DFT-r2SCAN run on WTe3O12 (space group P2) finished: modulus of rigidity (G) = 38.5 GPa, tensile modulus = 100 GPa, Poisson ratio = 0.30, ρ = 5.94 g/cm³, bulk modulus B = 72.0 GPa, universal anisotropic index = 1.6
r²SCAN+U run on Ba3CoSn2O9 (space group P-3m1) finished: modulus of rigidity (G) = 87.0 GPa, tensile modulus = 220 GPa, Poisson ratio = 0.26, ρ = 6.95 g/cm³, bulk modulus B = 154 GPa, universal anisotropic index = 0.22